{"formula": "HfPtSSe₃", "sg": "Pm", "case": "atomically thin sheet, 2-layer", "xc": "PBE+D3(BJ)", "orientationally averaged effective hole mass (harmonic average) [m₀]": 0.541}
{"formula": "SnO₂", "sg": "P6₃mc", "case": "atomically thin sheet, 2-layer", "xc": "LDA", "orientationally averaged effective hole mass (harmonic average) [m₀]": 3.754}
{"formula": "AgP₂SbSe₆", "sg": "C2", "case": "atomically thin sheet, 2-layer", "xc": "r2SCAN+D3(BJ)", "orientationally averaged effective hole mass (harmonic average) [m₀]": 1.024}
{"formula": "Sb₂Te₃", "sg": "R3̄m", "case": "atomically thin sheet, 1-layer", "xc": "LDA (VWN)", "orientationally averaged effective hole mass (harmonic average) [m₀]": 0.219}
{"formula": "ScAlO3", "sg": "R3c", "xc": "r2SCAN", "orientationally averaged effective hole mass (harmonic average) [m₀]": 1.128}
{"formula": "MgCd₂ZnS₂O₂", "sg": "Amm2", "xc": "PBEsol", "orientationally averaged effective hole mass (harmonic average) [m₀]": 0.419, "ΔH_mix relative to MgCd₂ZnO₄ (Amm2) and MgCd₂ZnS₄ (Amm2) [meV atom⁻¹]": -3.637}
{"formula": "Ca₂ZrTiO₆", "sg": "I4/m", "xc": "PBEsol", "remark": "doubtful", "orientationally averaged effective hole mass (harmonic average) [m₀]": 0.733}
{"formula": "MoSeTe", "sg": "P3̄m1", "case": "atomically thin sheet, 1-layer", "xc": "PBE+D3(BJ)", "orientationally averaged effective hole mass (harmonic average) [m₀]": 0.868}
{"formula": "NaLiH4N2", "sg": "Fdd2", "xc": "PBEsol", "remark": "doubtful", "orientationally averaged effective hole mass (harmonic average) [m₀]": 1.182}
{"formula": "Ge2SnN4", "sg": "Pm", "xc": "r2SCAN", "remark": "doubtful", "orientationally averaged effective hole mass (harmonic average) [m₀]": 3.189}
{"formula": "BiSbS3", "sg": "Cm", "case": "sheet, 1 layer", "xc": "r2SCAN+D3(BJ)", "orientationally averaged effective hole mass (harmonic average) [m₀]": 1.411}
{"formula": "In₂Al₂P₃As", "sg": "Cm", "xc": "PBEsol", "orientationally averaged effective hole mass (harmonic average) [m₀]": 0.185}
{"formula": "Y₂Lu₂O₃S₃", "sg": "Pm", "xc": "PBEsol", "remark": "doubtful", "orientationally averaged effective hole mass (harmonic average) [m₀]": 0.976}
{"formula": "ScInN2", "sg": "Pmmn", "xc": "PBE", "orientationally averaged effective hole mass (harmonic average) [m₀]": 0.565}
{"formula": "Ti₂GeO₆", "sg": "C2", "xc": "PBEsol", "remark": "doubtful", "orientationally averaged effective hole mass (harmonic average) [m₀]": 2.539}
{"formula": "WMoTe₄", "sg": "Pmma", "xc": "vdW-DF", "remark": "doubtful", "orientationally averaged effective hole mass (harmonic average) [m₀]": 0.755}